First-principles data

Formula & Space group & Case & Functional & Remark & Result \\
\hline
V_O with 2 N substituting for 2 adjacent O, near the amorphous Al2O3/amorphous InGaZnO4 interface & - & 2.0 Å into the amorphous Al2O3 from interface 1 & HISS & one site in one model; shallow levels aren't counted; includes a wider rearrangement of the stack & stable charge state at the VBM of amorphous InGaZnO4 4 e; stable charge state with the Fermi level at the conduction band minimum of a-InGaZnO4 1 e \\
gas-phase ion-pair formation e⁻ + ZrCl4(NCMe) → ZrCl4⁻ + MeCN⁺ + e⁻ & - & NCMe: acetonitrile & r2SCAN-D4//ωB97X-D3(BJ) & not checked against measurements & thermodynamic threshold energy at 0 K 10.87 eV \\
MoO2Cl2 adsorbed on Mo(110) precovered with 23.2 B per nm² & - & 1.12 nm² cell & r2SCAN+rVV10//rev-vdW-DF2 & the same calculation in rev-vdW-DF2 missed its lab check on clean surfaces; it may split as it lands & adsorption energy relative to that on the clean surface (positive = destabilized) 3.66 eV \\
ordered PbZr0.5Ti0.5O3 & R3m, #160 & W dopant on a Pb site (WPb), on the 3a site with 9 O neighbours at a mean 2.77 Å & r2SCAN & - & minimum W–O interatomic distance in charge state 0 2.03 Å; distance of the W atom from the lattice site, charge 0 1.27 Å; minimum W–O interatomic distance in charge state -2 2.11 Å; distance of the W atom from the lattice site, charge -2 1.46 Å; minimum W–O interatomic distance in charge state -4 2.12 Å; distance of the W atom from the lattice site, charge -4 1.51 Å \\
isolated Br⁰–Sr⁰ atom pair & - & lowest electronic state found & scalar-relativistic r2SCAN & - & energy of the HOMO with the atoms 0.3 Å apart -3.35 eV; energy of the HOMO with the atoms 0.35 Å apart -3.76 eV; energy of the HOMO with the atoms 0.4 Å apart -3.26 eV; energy of the HOMO with the atoms 0.45 Å apart -2.94 eV; energy of the HOMO with the atoms 0.5 Å apart -2.80 eV; energy of the HOMO with the atoms 0.6 Å apart -4.17 eV \\
alpha-Al2O3 & R-3c & Au on Al's site, charge -2, Au relaxed off the site, no free-carrier scattering, 1e20 defects/cm³ & r2SCAN + T-matrix and Boltzmann transport & this method missed its lab check on dopants that give free carriers; the defect's scattering is probably a little low & in-plane (⊥ c) lattice thermal conductivity at 300 K 23.9 W/(m·K); c-axis lattice thermal conductivity κ_L at 300 K 25.3 W/(m·K) \\
O vacancy holding one H in amorphous In-Ga oxide (In:Ga = 1:2) & - & mean over sites & HSE06 (relaxed in HSE06) + transition-state theory with r2SCAN prefactors & a learned potential made the glass; not checked against measurements & log10 k_hop(100 °C) in s⁻¹, minimum-E_a H migration between metal cations, defect charge +1 -5.7; log10 k_hop(250 °C) in s⁻¹, minimum-E_a H migration between metal cations, defect charge +1 -0.3; log10 k_hop(400 °C) in s⁻¹, minimum-E_a H migration between metal cations, defect charge +1 2.7 \\
pristine anatase TiO2(101) & - & etch step *OH + *OH → *O + H2O(g) (H2O forming from OH and a neighbouring OH; once the site has reacted with 2 HCl), 1.16 nm² cell & r2SCAN+rVV10 & - & oxygen-hydrogen distance in the transition-state geometry, for the bond that forms 1.20 Å; interatomic O-H distance in the activated complex (bond cleaved by the reaction) 1.28 Å; O-Ti distance at the transition state, a bond that the reaction breaks, shorter of two 2.16 Å; O–Ti distance at the saddle point, longer of two bonds broken by the reaction 2.22 Å; ν_imag of the transition state (lower bound) 951 cm⁻¹ \\
CH3-passivated Si(111) with one CH3 per outermost Si atom & - & etch step (*Si)3Si(CH3) + HF(g) → (*Si)2SiF(CH3) + *SiH (HF breaking the Si-Si back bond), 1.15 nm² cell & rev-vdW-DF2//r2SCAN+rVV10 & not checked against measurements & reactant adsorption energy (negative if bound) -0.13 eV; E(product) − E(separated reactants) 0.17 eV \\
hafnium silicate (HfSiO4) & I4_1/amd, #141 & Ti dopant on a Hf site (TiHf), in its lowest form at each charge & HSE06 & the supercell may bias an open shell's anisotropy; not checked against measurements & ΔE_f (q = -2, E_F = E_VBM) at a hydrostatic volume change ΔV/V_0 = -1.5% 140 meV; ΔE_f (q = -2, E_F = E_VBM) at a hydrostatic volume change ΔV/V_0 = +1.5% -155 meV; change in defect formation energy at -2% biaxial strain in the (001) plane for charge state -2, with the Fermi level at the VBM 154 meV; change in defect formation energy at +2% biaxial strain in the (001) plane for charge state -2, with the Fermi level at the VBM -247 meV; E_form(ε = -1%) − E_form(ε = 0), uniaxial σ ∥ [100], q = -2, E_F = E_V, lowest-energy orientation 23 meV; E_form(ε = +1%) − E_form(ε = 0), uniaxial σ ∥ [100], q = -2, E_F = E_V, lowest-energy orientation -69 meV \\
amorphous InGaZnO4 of low density (4.75 g/cm³) & - & O atom (bonded to 1 In, 1 Ga and 2 Zn; 3.24 Å from the defect) at an O vacancy (charge 0; the missing O was bonded to 1 Ga and 2 Zn; nearest metals Ga at 1.5 Å, Zn at 1.7 Å, Zn at 2.8 Å, In at 3.1 Å and Ga at 3.6 Å) & LAK on r2SCAN geometries & such values missed their lab check; a learned potential made the glass; the sign means little, as η is near 1 & C_Q (e²qQ/h) of ¹⁷O 1.46 MHz \\
[Pt(OH)3(H2O)]⁻ in aqueous solution & - & square planar, singlet & B3LYP-D4/C-PCM with no outer waters & - & shortest platinum–hydroxide bond length 1.993 Å; longest Pt–OH bond length 2.039 Å; d(Pt–OH2) 2.120 Å \\
the gas-phase ligand exchange SiH2Cl2 + AlCl3 → SiHCl3 + AlHCl2 & - & - & transition-state theory with Eckart tunneling on ωB97M-V//ωB97X-D3(BJ) & not checked against measurements & log10 per-collision reaction probability (HPL, 100 °C) -14.7; log10 per-collision reaction probability (HPL, 200 °C) -12.8; log10 per-collision reaction probability (HPL, 300 °C) -11.6; log10 per-collision reaction probability (HPL, 400 °C) -10.7 \\
wet-etch step in which aqueous HF2⁻ cleaves the Si-Si dimer bond of Si(OH)-Si on the H-capped nine-atom Si(100) cage representing silicon & - & 3 further explicit waters, etchant at 1 mol/L, associative path & r2SCAN-D4/SMD//B3LYP-D4 & this method missed its lab check & G(reactant complex) − G(separated reactants) at 25 °C 8.9 kJ mol⁻¹; Gibbs free energy of the first transition state (Si-F bond formation and 2 H transfers) relative to the separated reactants at 25 °C 42.5 kJ mol⁻¹; ΔG for forming the first intermediate, an adduct, from the separate reactants at 25 °C 29.5 kJ mol⁻¹; G_rel of the second TS (Si–Si bond rupture, 25 °C, zero at the isolated reactants) 40.0 kJ mol⁻¹; relative free energy of the bond-cleaved second intermediate bearing a new group on its center (25 °C, sum of isolated reactants set to zero) 23.8 kJ mol⁻¹; G(TS3, H transfer) − G(isolated reactants) at 25 °C 26.2 kJ mol⁻¹ \\
4H-silicon carbide & - & H interstitial paired with a B dopant on a Si site (H_i–B_Si), 4H polytype, charge -1, spin 1/2, on the hexagonal site of Si, about C3v symmetry, nucleus: Si with 4 C at 1.87 to 1.91 Å, 2.55 Å from the atom with the most spin, mean of 3 alike & r2SCAN on HSE06 geometries & the isotropic part lacks core polarization & ²⁹Si isotropic hyperfine coupling constant -26.4 MHz; anisotropic ²⁹Si hyperfine constant b (A∥ = a + 2b) -1.88 MHz \\
H3PO4-assisted aqueous reaction Si(NH2)(OH)2-OSiH3 + H2O (Si–O cleavage, Si oxynitride cluster model) & - & 3 further explicit waters, etchant at 1 mol/L, associative path & ωB97M-V/SMD//B3LYP-D4 & this method missed its lab check & electronic energy of the pre-reaction complex with respect to the separated reactants -70.3 kJ mol⁻¹; electronic energy of the first transition state (Si-O bond formation) relative to the separated reactants -66.9 kJ mol⁻¹; electronic energy change from the separated reactants to the first intermediate (adduct) -77.6 kJ mol⁻¹; TS2 electronic energy (H transfer, vs. free reactants) -68.2 kJ mol⁻¹; electronic energy of the second intermediate (adduct) relative to the isolated reactants -80.9 kJ mol⁻¹; electronic energy ΔE of the third TS (transfer of H) measured from the isolated reactants -58.9 kJ mol⁻¹ \\